{"compound": "the gas-phase reaction InCl2(NH2) → InCl2 + NH2", "method": "r2SCAN-D4//PBE0-D3(BJ)", "remark": "not checked against measurements", "bond dissociation enthalpy at 298 K [kJ/mol]": 266.7}